Computed values

Formula & System & Method & Remark & Result \\
\hline
amorphous InGaZnO4 of low density (5.24 g/cm³) & Zn atom (neighbours O at 1.90 and 2.03 Å; H at 1.57 and 1.91 Å; nearest metal Ga at 3.01 Å; 1.57 Å from the defect) at an O vacancy holding two H (charge 0; as two H on metals; the missing O was bonded to 1 In, 1 Ga and 1 Zn; nearest metals Ga at 1.7 Å, Zn at 1.8 Å, In at 2.7 Å, Zn at 2.8 Å and In at 3.5 Å) & LAK on r2SCAN geometries & such values missed their lab check; a learned potential made the glass; the sign means little, as η is near 1 & ⁶⁷Zn C_Q 32.2 MHz; asymmetry parameter η of the electric field gradient tensor 0.99 \\
non-crystalline In–Ga–Zn oxide with [In]:[Ga]:[Zn] = 2:1:1 & Zn atom (bonded to 5 O; 2.78 Å from the defect) at an O vacancy holding two H (charge +2; as one H on metal and a hydroxyl; the missing O was bonded to 4 In; nearest metals In at 2.0 Å, In at 2.3 Å, In at 2.4 Å, In at 2.7 Å and In at 3.6 Å) & LAK on r2SCAN geometries & such values missed their lab check; a learned potential made the glass & ⁶⁷Zn C_Q 14.1 MHz \\
non-crystalline Ga-Zn oxide of metal composition Ga:Zn = 1:2 & Zn atom (bonded to 4 O; 2.99 Å from the defect) at interstitial H (charge -1; as a hydroxyl; nearest metals Ga at 2.4 Å, Zn at 2.5 Å, Zn at 2.5 Å, Zn at 2.6 Å and Zn at 3.0 Å) & HSE06 on r2SCAN geometries & such values missed their lab check; a learned potential made the glass; it may ionize in a larger cell; metals trap two of the electrons, and in HSE06 such forms are almost never as stable as charge +1 & ⁶⁷Zn C_Q -17.8 MHz \\
non-crystalline In-Zn oxide of metal composition In:Zn = 1:5 & Zn atom (bonded to 4 O; 2.59 Å from the defect) (the higher in coupling of 2 such) at interstitial H (charge -1; as a hydroxyl; nearest metals Zn at 2.3 Å, Zn at 2.3 Å, In at 2.5 Å, Zn at 2.6 Å and Zn at 2.6 Å) & LAK on r2SCAN geometries & such values missed their lab check; a learned potential made the glass; it may ionize in a larger cell; metals trap two of the electrons, and in HSE06 such forms are almost never as stable as charge +1; includes a lasting rearrangement of the glass & ⁶⁷Zn C_Q 30.1 MHz \\
non-crystalline In-Zn oxide of metal composition In:Zn = 1:2 & Zn atom (bonded to 4 O at 1.92 to 2.11 Å) (the higher in coupling of 2 such), pristine structure from quench run 1 & r2SCAN with semicore states & such values missed their lab check; a learned potential made the glass & ⁶⁷Zn C_Q 17.3 MHz \\
non-crystalline Ga-Zn oxide of metal composition Ga:Zn = 2:1 & Zn atom (bonded to 4 O at 1.92 to 2.23 Å), pristine structure from quench run 1 & LAK on r2SCAN geometries & such values missed their lab check; a learned potential made the glass & ⁶⁷Zn C_Q 28.8 MHz \\
amorphous In-Ga-Zn oxide (In:Ga:Zn = 1:1:4) & Zn atom (bonded to 4 O at 1.88 to 2.01 Å), defect-free, quenched sample 2 & HSE06 on r2SCAN geometries & such values missed their lab check; a learned potential made the glass & ⁶⁷Zn C_Q 16.0 MHz \\
amorphous In-Zn oxide (In:Zn = 1:3) & Zn atom (bonded to 5 O at 2.01 to 2.15 Å) (the higher in coupling of 2 such), defect-free, quenched sample 2 & LAK on r2SCAN geometries & such values missed their lab check; a learned potential made the glass & ⁶⁷Zn C_Q 27.7 MHz \\
non-crystalline In–Ga–Zn oxide with [In]:[Ga]:[Zn] = 5:1:3 & Zn atom (bonded to 5 O at 2.01 to 2.25 Å), pristine structure from quench run 3 & LAK on r2SCAN geometries & such values missed their lab check; a learned potential made the glass & ⁶⁷Zn C_Q -10.6 MHz \\
non-crystalline In–Ga–Zn oxide with [In]:[Ga]:[Zn] = 1:1:2 & Zn atom (bonded to 3 O and 1 H; to 4 O without the defect; 1.94 Å from the defect) at an O vacancy holding one H (charge -1; as H on metal; the missing O was bonded to 2 In and 2 Zn; nearest metals Zn at 1.6 Å, In at 1.9 Å, Zn at 2.3 Å, In at 2.8 Å and Zn at 3.5 Å) & r2SCAN & such values missed their lab check; a learned potential made the glass; metals trap two of the electrons, and in HSE06 such forms are almost never as stable as charge +1 & ⁶⁷Zn C_Q 33.0 MHz; asymmetry parameter η of the electric field gradient tensor 0.26 \\
non-crystalline In–Ga–Zn oxide with [In]:[Ga]:[Zn] = 1:3:2 & Zn atom (bonded to 4 O at 1.94 to 2.11 Å), pristine structure from quench run 2 & HSE06 on r2SCAN geometries & such values missed their lab check; a learned potential made the glass & ⁶⁷Zn C_Q 21.9 MHz \\
non-crystalline In–Ga–Zn oxide with [In]:[Ga]:[Zn] = 4:2:3 & Zn atom (bonded to 4 O at 1.87 to 2.13 Å), pristine structure from quench run 6 & r2SCAN with semicore states & such values missed their lab check; a learned potential made the glass & ⁶⁷Zn C_Q 37.2 MHz \\
non-crystalline In–Ga–Zn oxide with [In]:[Ga]:[Zn] = 5:1:6 & Zn atom (bonded to 4 O; 3.74 Å from the defect) at an O vacancy (charge 0; the missing O was bonded to 1 In, 1 Ga and 1 Zn; nearest metals Ga at 1.5 Å, Zn at 1.7 Å, In at 2.4 Å, Zn at 3.2 Å and In at 3.7 Å) & LAK on r2SCAN geometries & such values missed their lab check; a learned potential made the glass & ⁶⁷Zn C_Q 17.1 MHz \\
amorphous In-Ga-Zn oxide (In:Ga:Zn = 3:1:2) & Zn atom (bonded to 4 O; 3.38 Å from the defect) at an O vacancy holding two H (charge +2; as one H on metal and a hydroxyl; the missing O was bonded to 2 In and 1 Ga; nearest metals In at 2.1 Å, In at 2.4 Å, Ga at 2.4 Å, Ga at 3.2 Å and Zn at 3.5 Å) & r2SCAN & such values missed their lab check; a learned potential made the glass; the sign means little, as η is near 1 & ⁶⁷Zn C_Q 38.4 MHz; asymmetry parameter η of the electric field gradient tensor 0.96 \\